At the PBEsol level, AgCuAl₃ intermetallic in P3m1 (-1.6% biaxial strain in the (0001) plane) shows an electronic density of states near the Fermi level (within about 0.4 eV) of 0.279 states/eV per atom, an E(ε) − E(0) of 4.868 meV atom⁻¹ and an average in-plane stress (σ_xx + σ_yy)/2 (tensile > 0) of -3.103 GPa.
According to LDA, lithium cobalt selenide (Li₂CoSe₂) in P4̄m2 (remark: not the ground state) has an electronic density of states near the Fermi level (within about 0.2 eV) of 0.766 states/eV per atom, a DOS spin polarization near E_F of -35.10 % and a max. atomic spin moment m_s of 1.765 Bohr magnetons.
At the r2SCAN level, ordered Hf₀.₂₅Ti₀.₇₅O₂ in Cmmm (+3% biaxial strain in the (100) plane) shows a mean atomic volume of 11.5 Å³ per atom.
At the PBEsol level, strontium zirconium tin oxide (Sr₂ZrSnO₆) in I4/m (+2% biaxial strain in the (110) plane, other dimensions held) shows an E(ε) − E(0) of 12.90 meV atom⁻¹ and an average in-plane stress (σ_xx + σ_yy)/2 (tensile > 0) of 7.388 GPa.
At the PBEsol level, ordered ZnS₀.₅Se₀.₅ in P4/mmm shows a C33 of 174.1 GPa and a C44 of 48.69 GPa.
According to PBE, SnGe₂STe₂ in Cm (-1% uniaxial strain along [010]) has a m_h* (harmonic average over directions) of 0.240 m0, an E(ε) − E(0) of 0.478 meV atom⁻¹ and a longitudinal stress in uniaxial tension (+) or compression (−) of -0.552 GPa.
According to PBE, YNbO4 in P-4m2 has a m_h* (harmonic average over directions) of 1.366 m0.
According to CHGNet 0.3.0 (machine-learned potential), Ga3PAs2 in I-4m2 has a mean atomic volume of 22.6 Å³ per atom.